According to LC-ωPBE-D3(BJ)/SMD//B3LYP-D4, the aqueous oxidation of the Si-Si bond of SiH3-SiH3 (a cluster model of silicon) by H2O2 (with 3 extra water molecules treated explicitly, 1 mol L⁻¹ etchant, oxidation via a multistep mechanism) (remark: this method missed its lab check) has a Gibbs energy barrier at 25 °C (largest rise from the reactants or any minimum reached first) of 157.5 kJ/mol and a log10 of the Eyring rate per bond in s⁻¹ (25 °C, 1 mol/L of etchant) of -14.8.
According to r²SCAN-D4/SMD//B3LYP-D4, the splitting of the silicon–chlorine bond of Si(SiH3)3–Cl (a cluster mimicking silicon etched with a halogen) by HF2⁻ in water (3 additional explicit H₂O, etchant at 1 mol L⁻¹, alternative pathway (associative) rather than the lowest found) (remark: this method missed its lab check; rough, as a constrained structure stands in for a saddle) has a Gibbs energy barrier at 25 °C (largest rise from the reactants or any minimum reached first) of 77.2 kJ/mol.
According to LC-ωPBE-D3(BJ)/SMD//B3LYP-D4, the aqueous cleavage of the B-O bond of [B(OH)3-OSiH3]⁻ (a cluster model of borosilicate glass) by water (3 further explicit waters, in pure water, dissociative path) (remark: this method missed its lab check) has a Gibbs energy barrier at 25 °C (largest rise from the reactants or any minimum reached first) of 46.1 kJ/mol and a log10 of the Eyring rate per bond in s⁻¹ (25 °C, in pure water) of 4.7.
At the PBE0-D3(BJ)/SMD//B3LYP-D4 level, the aqueous reaction SiF3-NHSiH3 + HF + H3PO4 (Si–N cleavage, silicon nitride cluster model) (associative mechanism, not the lowest pathway located, 3 additional explicit waters, preformed etchant complex at 1 mol/L) (remark: this method missed its lab check; rough, as a constrained structure stands in for a saddle; the vibrations don't confirm a saddle; ωB97M-V's Si-N barriers are far below those from measured etch rates) shows a Gibbs energy barrier at 25 °C (largest rise from the reactants or any minimum reached first) of 52.1 kJ/mol.
At the ωB97M-V/C-PCM//B3LYP-D4 level, the aqueous cleavage of the Si-C bond of Si(OH)3-CH(SiH3)2 (a cluster model of SiC or SiCO) by F⁻ (3 further explicit waters, etchant at 1 mol/L, associative path) (remark: this method missed its lab check) shows a Gibbs energy barrier at 25 °C (largest rise from the reactants or any minimum reached first) of 96.4 kJ/mol and a log10 of the Eyring rate per bond in s⁻¹ (25 °C, 1 mol/L of etchant) of -4.1.
At the PBE0-D3(BJ)/SMD//B3LYP-D4 level, the aqueous oxidation of the Ge-H bond of Ge(OH)3-H by peracetic acid (3 further explicit waters, etchant at 1 mol/L, an alternative to the lowest path found, one-step oxidation) (remark: this method missed its lab check; ωB97M-V's barriers for Ge and SiGe are far above those from measured etch rates) shows a Gibbs energy barrier at 25 °C (largest rise from the reactants or any minimum reached first) of 108.3 kJ/mol.
According to PBE0-D3(BJ)/SMD//B3LYP-D4, the aqueous cleavage of the Si-O bond of Si(OH)3-OH by acetic acid (3 further explicit waters, etchant at 1 mol/L, associative path) (remark: this method missed its lab check) has a Gibbs energy barrier at 25 °C (largest rise from the reactants or any minimum reached first) of 65.5 kJ/mol and a log10 of the Eyring rate per bond in s⁻¹ (25 °C, 1 mol/L of etchant) of 1.3.
According to LC-ωPBE-D3(BJ)/SMD//B3LYP-D4, the aqueous cleavage of the Ti-N bond of TiF3-NH2 (a cluster model of the oxidised surface of a nitride of Ti) by HF with H3O⁺ (3 further explicit waters, etchant at 1 mol/L, its parts already together, a path on which the metal first binds the new group) (remark: this method missed its lab check; the metal has fewer neighbors than in many solids, so may react far more easily than its film; the metal may hold too few waters; ωB97M-V's barriers on metals are below measured ones) has a Gibbs energy barrier at 25 °C (largest rise from the reactants or any minimum reached first) of 63.0 kJ/mol and a log10 of the Eyring rate per bond in s⁻¹ (25 °C, 1 mol/L of preassociated etchant) of 1.8.